quartz-type GeO2; r2SCAN+SOC; spin-splitting energy ΔE (VB): 0.00 meV; SOC-induced conduction-band spin splitting: 0.00 meV
ZrSe [P6_3/mmc, No. 194]; r²SCAN; elastic constant C11: 170 GPa; elastic constant C12: 97.2 GPa; elastic constant C13: 86.5 GPa; elastic constant C33: 252 GPa; elastic constant C44: 133 GPa
Ni5Sc4Y [P4/mmm, No. 123]; r²SCAN; V_zz(Y): -7.22 ×10²¹ V/m²; Y quadrupolar asymmetry parameter η_Q: 0.00
Al4Cu2Zr [P2_1/m, No. 11]; r²SCAN; real part ε_1 of the complex permittivity for 633 nm light: 9.6; ε″(633 nm): 26
Hf2Ir2Au [P4/mbm]; r²SCAN; colour parameter L*: 76; a*: -3; color parameter b*: 4; C* (CIELAB color): 5
PbB2Br8 [C2/c]; r2SCAN+rVV10; 6s orbital population per Pb atom (occupied states): 2.0; centroid of the occupied Pb 6s PDOS (E_VBM = 0): -6.67 eV; 6p orbital population per Pb atom (occupied states): 1.3; 2p orbital population per B atom (occupied states): 2.2; 4p orbital population per Br atom (occupied states): 5.2; centroid of the occupied Br 4p PDOS (E_VBM = 0): -1.85 eV
Ca2Pt3GeSi4 [P-4m2]; r²SCAN; resistivity × MFP, worst axis: 45.6 ×10⁻¹⁶ Ω m²
ThCs5Se4 [C2/m, No. 12]; r2SCAN+rVV10; total spin magnetic moment with spin-orbit coupling: 0.76 μB per formula unit
AgPt3 [R-3m, No. 166]; r²SCAN; orbital-resolved DOS at E_F for Pt 5d (eV⁻¹ per Pt atom): 1.22; orbital-resolved DOS at E_F for Ag 4d (eV⁻¹ per Ag atom): 0.091
C7H10CoN2O11 [P-1, No. 2]; r2SCAN+U+rVV10; hole effective mass at 20° from the normal to the ab plane: 18 mₑ
K2BiI5O15 [Aem2, No. 39]; r²SCAN; bulk-to-shear modulus ratio: 1.80; speed of longitudinal sound waves: 3.37 km/s; S-wave velocity V_S: 1.90 km/s; Debye sound velocity v_D: 2.12 km/s; Debye temperature: 245 K; minimum lattice thermal conductivity: 0.60 W/m·K
Ru3Y2Si [R-3m, No. 166]; r²SCAN; first-neighbor distance r(Ru–Si): 2.55 Å; first-neighbor distance r(Y–Ru): 2.92 Å
NiNb2O6 [P42/mnm]; r2SCAN+U; average net Bader charge per Ni atom: 1.40 e; average net Bader charge per Nb atom: 2.91 e; average net Bader charge per O atom: -1.20 e
Mn-cordierite (Al4Mn2Si5O18); r2SCAN+U; average net Bader charge per Mn atom: 1.59 e; average net Bader charge per Al atom: 2.59 e; average net Bader charge per Si atom: 3.35 e; average net Bader charge per O atom: -1.68 e
InBi3Na4S8 [R-3m, No. 166]; r2SCAN shifted to the HSE06 gap; refractive index in the long-wavelength limit: 2.75; high-frequency dielectric constant: 7.57; index of refraction n for 589 nm light: 3.04; Δn (long-wavelength limit): 0.212; double refraction for 589 nm light: 0.307; threshold energy for direct absorption of 1 per micrometer: 2.77 eV
ThLiRbO3 [Cmcm, No. 63]; r²SCAN; Li NQCC (absolute value): 0.168 MHz; highest zero-field quadrupole resonance frequency of the Li nuclei: 0.088 MHz; V_zz(Th): 62.2 ×10²¹ V/m²; Th quadrupolar asymmetry parameter η_Q: 0.50; Th NQCC (absolute value): 4679 MHz; highest zero-field quadrupole resonance frequency of the Th nuclei: 1344 MHz
Ba2VF8 [C2/m]; r2SCAN+U shifted to the HSE06 gap; refractive index in the long-wavelength limit: 1.57; high-frequency dielectric constant: 2.48; index of refraction n for 589 nm light: 1.59; Δn (long-wavelength limit): 0.027; double refraction for 589 nm light: 0.029; Abbe's number: 56
Cu3Rh [C2/m, No. 12]; r²SCAN; average net Bader charge per Rh atom: -0.32 e; average net Bader charge per Cu atom: 0.11 e
VIrCaO6 [C2/c, No. 15], Ir-193 Mossbauer data; r²SCAN; Ir Mössbauer isomer shift with respect to iridium metal: 0.14 mm/s
KLa(SO4)2·H2O [P3221]; r²SCAN; average volume of potassium atoms by Bader partitioning: 18.1 Å^3; average volume of lanthanum atoms by Bader partitioning: 17.9 Å^3; average volume of hydrogen atoms by Bader partitioning: 2.4 Å^3; average volume of sulfur atoms by Bader partitioning: 3.5 Å^3; average volume of oxygen atoms by Bader partitioning: 16.3 Å^3
CoLuO2 [R-3m, No. 166]; r2SCAN+U; m_h (∥ ab): 0.69 mₑ; m_h* along c: 20 mₑ
CoMoB [Pnma, No. 62]; r²SCAN; shear modulus μ: 195 GPa; modulus of elasticity in tension: 489 GPa; Poisson's ratio σ: 0.25; density ρ: 9.11 g/cm3; bulk modulus: 329 GPa; universal anisotropic index: 0.20
Sn2SrBa3 [Ibam, No. 72]; r²SCAN; V_zz(Sr): 1.57 ×10²¹ V/m²; Sr quadrupolar asymmetry parameter η_Q: 0.68; Sr NQCC (absolute value): 11.6 MHz; highest zero-field quadrupole resonance frequency of the Sr nuclei: 1.85 MHz; V_zz(Sn): 2.79 ×10²¹ V/m²; Sn quadrupolar asymmetry parameter η_Q: 0.04
Pt3MgSc2 [P4/mmm, No. 123]; r²SCAN; colour parameter L*: 81; a*: 1; color parameter b*: 17; C* (CIELAB color): 17